First-principles data

r2SCAN meta-GGA gives an O atom (bonded to 1 In, 1 Ga and 1 Zn; 2.67 Å from the defect) at an O vacancy (charge +2; the missing O was bonded to 1 Ga and 2 Zn; nearest metals Zn at 2.2 Å, Ga at 2.5 Å, Zn at 2.8 Å, Ga at 3.1 Å and Ga at 3.5 Å) in amorphous form of InGaZnO4 (remark: not checked against measurements; a learned potential made the glass; without the cell's charged background, about 0.2 eV higher per unit of positive charge; with the core hole its sign may differ) an initial-state O 1s binding-energy shift (relative to its element's mean in the defect-free film) of -0.05 eV and an initial-state O 1s binding-energy shift (relative to the same atom without the defect) of 0.30 eV.
r2SCAN meta-GGA predicts that an O atom (bonded to 1 In, 1 Ga and 1 Zn; to 2 In and 1 Ga without the defect; 2.75 Å from the defect) at an O vacancy holding two H (charge +2; as one H on metal and a hydroxyl; the missing O was bonded to 2 In, 1 Ga and 1 Zn; nearest metals Zn at 2.0 Å, Ga at 2.1 Å, In at 2.5 Å, In at 2.9 Å and Ga at 3.2 Å) in amorphous InGaZnO_x (In/Ga/Zn molar ratio 1/2/1) (remark: not checked against measurements; a learned potential made the glass; without the cell's charged background, about 0.2 eV higher per unit of positive charge; with the core hole its sign may differ) has an initial-state O 1s binding-energy shift (relative to its element's mean in the defect-free film) of 0.47 eV and an initial-state O 1s binding-energy shift (relative to the same atom without the defect) of 0.74 eV.
r2SCAN meta-GGA gives an O atom (bonded to 1 In, 1 Ga and 1 Zn; 2.67 Å from the defect) at interstitial H (charge +1; as a hydroxyl; nearest metals In at 2.6 Å, In at 2.8 Å, In at 2.8 Å, In at 3.0 Å and Ga at 3.1 Å) in amorphous In-Ga-Zn oxide (In:Ga:Zn = 2:1:1) (remark: not checked against measurements; a learned potential made the glass; without the cell's charged background, about 0.2 eV higher per unit of positive charge; with the core hole its sign may differ) an initial-state O 1s binding-energy shift (relative to its element's mean in the defect-free film) of 0.12 eV and an initial-state O 1s binding-energy shift (relative to the same atom without the defect) of 0.10 eV.
r2SCAN meta-GGA predicts that an O atom (bonded to 1 In and 2 Ga; 2.62 Å from the defect) at an O vacancy (charge +2; the missing O was bonded to 1 In and 2 Ga; nearest metals Ga at 2.1 Å, Ga at 2.3 Å, Ga at 2.5 Å, In at 2.9 Å and Ga at 2.9 Å) in amorphous InGaZnO_x (In/Ga/Zn molar ratio 1/4/1) (remark: not checked against measurements; a learned potential made the glass; without the cell's charged background, about 0.2 eV higher per unit of positive charge; with the core hole its sign may differ) has an initial-state O 1s binding-energy shift (relative to its element's mean in the defect-free film) of 0.04 eV and an initial-state O 1s binding-energy shift (relative to the same atom without the defect) of 0.28 eV.
r2SCAN meta-GGA gives an O atom (bonded to 2 In and 2 Zn; 2.73 Å from the defect) at interstitial H (charge -1; as H on metal; nearest metals In at 1.9 Å, In at 1.9 Å, In at 3.1 Å, Zn at 3.1 Å and Zn at 3.2 Å) in In-Zn-O in the amorphous phase (In:Zn at. ratio 1:2) (remark: not checked against measurements; a learned potential made the glass; usually not the lowest form at this charge; without the cell's charged background, about 0.2 eV higher per unit of positive charge; with the core hole its sign may differ) an initial-state O 1s binding-energy shift (relative to its element's mean in the defect-free film) of -0.29 eV and an initial-state O 1s binding-energy shift (relative to the same atom without the defect) of -0.02 eV.
r2SCAN meta-GGA predicts that an O atom (bonded to 4 Zn; 3.08 Å from the defect) at an O vacancy holding two H (charge 0; as two H on metals; the missing O was bonded to 4 Zn; nearest metals Zn at 1.7 Å, Zn at 1.8 Å, Zn at 2.8 Å, Zn at 2.9 Å and Zn at 3.7 Å) in Ga-Zn-O in the amorphous phase (Ga:Zn at. ratio 1:5) (remark: not checked against measurements; a learned potential made the glass; with the core hole its sign may differ) has an initial-state O 1s binding-energy shift (relative to its element's mean in the defect-free film) of 0.12 eV and an initial-state O 1s binding-energy shift (relative to the same atom without the defect) of 0.02 eV.
r2SCAN meta-GGA predicts that an O atom (bonded to 3 Ga; 3.83 Å from the defect) at an O vacancy (charge +2; the missing O was bonded to 2 Ga and 1 Zn; nearest metals Ga at 2.0 Å, Zn at 2.4 Å, Ga at 2.9 Å, Ga at 3.0 Å and Ga at 3.1 Å) in Ga-Zn-O in the amorphous phase (Ga:Zn at. ratio 5:1) (remark: not checked against measurements; a learned potential made the glass; includes a lasting rearrangement of the glass; without the cell's charged background, about 0.2 eV higher per unit of positive charge; with the core hole its sign may differ) has an initial-state O 1s binding-energy shift (relative to its element's mean in the defect-free film) of 0.92 eV and an initial-state O 1s binding-energy shift (relative to the same atom without the defect) of 0.35 eV.
r2SCAN meta-GGA gives an O atom (bonded to 1 In, 1 Ga and 1 Zn; 3.51 Å from the defect) at an O vacancy holding one H (charge +1; as H on metal; the missing O was bonded to 1 In, 1 Ga and 1 Zn; nearest metals Ga at 1.8 Å, In at 2.0 Å, Zn at 2.8 Å, In at 3.4 Å and Zn at 3.7 Å) in amorphous In-Ga-Zn oxide (In:Ga:Zn = 5:1:6) (remark: not checked against measurements; a learned potential made the glass; without the cell's charged background, about 0.2 eV higher per unit of positive charge; with the core hole its sign may differ) an initial-state O 1s binding-energy shift (relative to its element's mean in the defect-free film) of -0.20 eV and an initial-state O 1s binding-energy shift (relative to the same atom without the defect) of -0.01 eV.
r2SCAN meta-GGA gives an O atom (bonded to 3 In and 1 Zn; 3.10 Å from the defect) at an O vacancy holding one H (charge +1; as H on metal; the missing O was bonded to 3 In; nearest metals In at 2.1 Å, In at 2.1 Å, In at 2.6 Å, In at 3.3 Å and Zn at 3.5 Å) in amorphous InGaZnO_x (In/Ga/Zn molar ratio 2/1/2) (remark: not checked against measurements; a learned potential made the glass; without the cell's charged background, about 0.2 eV higher per unit of positive charge; with the core hole its sign may differ) an initial-state O 1s binding-energy shift (relative to its element's mean in the defect-free film) of 0.19 eV and an initial-state O 1s binding-energy shift (relative to the same atom without the defect) of 0.07 eV.
r2SCAN meta-GGA gives an O atom (bonded to 2 In and 2 Zn; 3.31 Å from the defect) at an O vacancy (charge 0; the missing O was bonded to 2 In, 1 Ga and 1 Zn; nearest metals Ga at 1.8 Å, In at 2.1 Å, In at 2.1 Å, Zn at 2.5 Å and Ga at 3.5 Å) in amorphous InGaZnO_x (In/Ga/Zn molar ratio 5/1/3) (remark: not checked against measurements; a learned potential made the glass; with the core hole its sign may differ) an initial-state O 1s binding-energy shift (relative to its element's mean in the defect-free film) of -0.50 eV and an initial-state O 1s binding-energy shift (relative to the same atom without the defect) of -0.10 eV.
r2SCAN meta-GGA predicts that an O atom (bonded to 4 Zn; 3.88 Å from the defect) at interstitial H (charge -1; as a hydroxyl; nearest metals Zn at 2.3 Å, Zn at 2.3 Å, In at 2.5 Å, Zn at 2.6 Å and Zn at 2.6 Å) in In-Zn-O in the amorphous phase (In:Zn at. ratio 1:5) (remark: not checked against measurements; a learned potential made the glass; it may ionize in a larger cell; metals trap two of the electrons, and in HSE06 such forms are almost never as stable as charge +1; includes a lasting rearrangement of the glass; without the cell's charged background, about 0.2 eV higher per unit of positive charge; with the core hole its sign may differ) has an initial-state O 1s binding-energy shift (relative to its element's mean in the defect-free film) of -0.64 eV and an initial-state O 1s binding-energy shift (relative to the same atom without the defect) of -0.11 eV.
r2SCAN meta-GGA gives an O atom (bonded to 2 In and 2 Zn; 3.37 Å from the defect) at an O vacancy (charge 0; the missing O was bonded to 2 In and 1 Zn; nearest metals In at 1.7 Å, Zn at 1.7 Å, In at 1.8 Å, Zn at 3.4 Å and Zn at 3.5 Å) in In-Zn-O in the amorphous phase (In:Zn at. ratio 1:1) (remark: not checked against measurements; a learned potential made the glass; with the core hole its sign may differ) an initial-state O 1s binding-energy shift (relative to its element's mean in the defect-free film) of -0.22 eV and an initial-state O 1s binding-energy shift (relative to the same atom without the defect) of -0.08 eV.
r2SCAN meta-GGA gives an O atom (bonded to 3 In; 2.62 Å from the defect) at an O vacancy (charge +2; the missing O was bonded to 4 In; nearest metals In at 2.2 Å, In at 2.3 Å, In at 2.3 Å, In at 2.7 Å and In at 3.6 Å) in amorphous form of In2O3 (remark: not checked against measurements; a learned potential made the glass; includes a lasting rearrangement of the glass; without the cell's charged background, about 0.2 eV higher per unit of positive charge; with the core hole its sign may differ) an initial-state O 1s binding-energy shift (relative to its element's mean in the defect-free film) of 0.03 eV and an initial-state O 1s binding-energy shift (relative to the same atom without the defect) of 0.13 eV.
r2SCAN meta-GGA gives an O atom (bonded to 3 Ga; 3.09 Å from the defect) at interstitial H (charge +1; as a hydroxyl; nearest metals Ga at 2.5 Å, Ga at 2.6 Å, Ga at 2.6 Å, Ga at 3.2 Å and Ga at 3.3 Å) in amorphous Ga2O3 (remark: not checked against measurements; a learned potential made the glass; without the cell's charged background, about 0.2 eV higher per unit of positive charge; with the core hole its sign may differ) an initial-state O 1s binding-energy shift (relative to its element's mean in the defect-free film) of -0.02 eV and an initial-state O 1s binding-energy shift (relative to the same atom without the defect) of 0.08 eV.
r2SCAN meta-GGA gives an O atom (bonded to 1 In, 1 Ga and 1 Zn; 3.08 Å from the defect) at interstitial H (charge +1; as a hydroxyl; nearest metals Zn at 2.3 Å, Zn at 2.5 Å, Ga at 2.5 Å, In at 2.9 Å and Ga at 3.0 Å) in amorphous InGaZnO_x (In/Ga/Zn molar ratio 1/1/2) (remark: not checked against measurements; a learned potential made the glass; without the cell's charged background, about 0.2 eV higher per unit of positive charge; with the core hole its sign may differ) an initial-state O 1s binding-energy shift (relative to its element's mean in the defect-free film) of -0.21 eV and an initial-state O 1s binding-energy shift (relative to the same atom without the defect) of 0.09 eV.
r2SCAN meta-GGA gives an O atom (neighbours Ga at 1.86 Å (which has 4 O), Zn at 2.03 Å (4 O), Zn at 2.07 Å (4 O), In at 2.30 Å (4 O); 2.62 Å from the defect) at an O vacancy (charge 0; the missing O was bonded to 1 In, 1 Ga and 2 Zn; nearest metals Ga at 1.6 Å, In at 1.7 Å, Zn at 2.4 Å, Zn at 2.5 Å and Zn at 3.5 Å) in amorphous InGaZnO_x (In/Ga/Zn molar ratio 4/1/1) (remark: not checked against measurements; a learned potential made the glass; with the core hole its sign may differ) an initial-state O 1s binding-energy shift (relative to its element's mean in the defect-free film) of 0.43 eV and an initial-state O 1s binding-energy shift (relative to the same atom without the defect) of 0.70 eV.
r2SCAN meta-GGA gives an O atom (bonded to 1 Ga and 3 Zn; 3.46 Å from the defect) at interstitial H (charge -1; as a hydroxyl; nearest metals Zn at 2.3 Å, Ga at 2.4 Å, Ga at 2.4 Å, In at 2.8 Å and In at 3.2 Å) in amorphous InGaZnO_x (In/Ga/Zn molar ratio 1/3/2) (remark: not checked against measurements; a learned potential made the glass; metals trap two of the electrons, and in HSE06 such forms are almost never as stable as charge +1; includes a lasting rearrangement of the glass; without the cell's charged background, about 0.2 eV higher per unit of positive charge; with the core hole its sign may differ) an initial-state O 1s binding-energy shift (relative to its element's mean in the defect-free film) of -0.30 eV and an initial-state O 1s binding-energy shift (relative to the same atom without the defect) of 0.19 eV.
r2SCAN meta-GGA gives an O atom (bonded to 1 In, 2 Ga and 1 Zn; to 2 Ga and 1 Zn without the defect; 2.78 Å from the defect) at interstitial H (charge -1; as a hydroxyl; nearest metals Ga at 2.4 Å, Zn at 2.6 Å, In at 2.7 Å, Ga at 2.8 Å and In at 2.9 Å) in amorphous InGaZnO_x (In/Ga/Zn molar ratio 3/2/1) (remark: not checked against measurements; a learned potential made the glass; it may ionize in a larger cell; metals trap two of the electrons, and in HSE06 such forms are almost never as stable as charge +1; without the cell's charged background, about 0.2 eV higher per unit of positive charge; with the core hole its sign may differ) an initial-state O 1s binding-energy shift (relative to its element's mean in the defect-free film) of 0.17 eV and an initial-state O 1s binding-energy shift (relative to the same atom without the defect) of 0.60 eV.
r2SCAN meta-GGA predicts that an O atom (neighbours In at 2.11 Å (which has 5 O), In at 2.13 Å (6 O), In at 2.30 Å (5 O), In at 2.38 Å (6 O); 1.7 Å from the defect) at an O vacancy (charge +2; the missing O was bonded to 3 In; nearest metals In at 2.0 Å, In at 2.3 Å, In at 2.7 Å, In at 3.2 Å and In at 3.3 Å) in amorphous In-Zn oxide (In:Zn = 5:1) (remark: not checked against measurements; a learned potential made the glass; without the cell's charged background, about 0.2 eV higher per unit of positive charge; with the core hole its sign may differ) has an initial-state O 1s binding-energy shift (relative to its element's mean in the defect-free film) of 0.81 eV and an initial-state O 1s binding-energy shift (relative to the same atom without the defect) of 0.88 eV.
r2SCAN meta-GGA predicts that an O atom (bonded to 2 In and 1 Ga; 3.90 Å from the defect) at an O vacancy holding two H (charge +2; as one H on metal and a hydroxyl; the missing O was bonded to 1 In and 2 Ga; nearest metals In at 1.8 Å, Ga at 1.8 Å, Ga at 2.7 Å, Ga at 2.9 Å and Ga at 3.5 Å) in In-Ga-O in the amorphous phase (In:Ga at. ratio 3:1) (remark: not checked against measurements; a learned potential made the glass; without the cell's charged background, about 0.2 eV higher per unit of positive charge; with the core hole its sign may differ) has an initial-state O 1s binding-energy shift (relative to its element's mean in the defect-free film) of -0.14 eV and an initial-state O 1s binding-energy shift (relative to the same atom without the defect) of 0.09 eV.
r2SCAN meta-GGA gives an O atom (bonded to 1 In, 1 Ga and 1 Zn; 2.91 Å from the defect) at an O vacancy holding one H (charge -1; as H on metal; the missing O was bonded to 2 In, 1 Ga and 1 Zn; nearest metals Ga at 1.9 Å, Zn at 1.9 Å, In at 2.1 Å, In at 2.3 Å and In at 3.7 Å) in amorphous In-Ga-Zn oxide (In:Ga:Zn = 3:1:2) (remark: not checked against measurements; a learned potential made the glass; metals trap two of the electrons, and in HSE06 such forms are almost never as stable as charge +1; without the cell's charged background, about 0.2 eV higher per unit of positive charge; with the core hole its sign may differ) an initial-state O 1s binding-energy shift (relative to its element's mean in the defect-free film) of -0.33 eV and an initial-state O 1s binding-energy shift (relative to the same atom without the defect) of -0.10 eV.
r2SCAN meta-GGA predicts that an O atom (bonded to 4 Zn; 2.71 Å from the defect) at an O vacancy (charge 0; the missing O was bonded to 2 In and 2 Zn; nearest metals Zn at 1.5 Å, In at 1.9 Å, In at 2.4 Å, Zn at 2.6 Å and Zn at 3.0 Å) in In-Zn-O in the amorphous phase (In:Zn at. ratio 1:3) (remark: not checked against measurements; a learned potential made the glass; it may ionize in a larger cell; includes a lasting rearrangement of the glass; with the core hole its sign may differ) has an initial-state O 1s binding-energy shift (relative to its element's mean in the defect-free film) of 0.51 eV and an initial-state O 1s binding-energy shift (relative to the same atom without the defect) of 0.11 eV.
r2SCAN meta-GGA predicts that an O atom (neighbours In at 2.11 Å (which has 5 O), In at 2.23 Å (6 O), In at 2.25 Å (5 O), In at 2.42 Å (5 O); 2.62 Å from the defect) at an O vacancy (charge 0; the missing O was bonded to 3 In; nearest metals In at 1.8 Å, In at 1.8 Å, In at 3.0 Å, In at 3.2 Å and In at 3.5 Å) in amorphous InGaZnO_x (In/Ga/Zn molar ratio 10/1/1) (remark: not checked against measurements; a learned potential made the glass; with the core hole its sign may differ) has an initial-state O 1s binding-energy shift (relative to its element's mean in the defect-free film) of 0.19 eV and an initial-state O 1s binding-energy shift (relative to the same atom without the defect) of 0.26 eV.
r2SCAN meta-GGA gives an O atom (bonded to 1 In and 2 Ga; 2.68 Å from the defect) at interstitial H (charge -1; as a hydroxyl; nearest metals Ga at 2.4 Å, In at 2.6 Å, Ga at 2.9 Å, Ga at 3.0 Å and Ga at 3.1 Å) in amorphous In-Ga oxide (In:Ga = 1:1) (remark: not checked against measurements; a learned potential made the glass; metals trap two of the electrons, and in HSE06 such forms are almost never as stable as charge +1; includes a lasting rearrangement of the glass; without the cell's charged background, about 0.2 eV higher per unit of positive charge; with the core hole its sign may differ) an initial-state O 1s binding-energy shift (relative to its element's mean in the defect-free film) of 0.20 eV and an initial-state O 1s binding-energy shift (relative to the same atom without the defect) of -0.25 eV.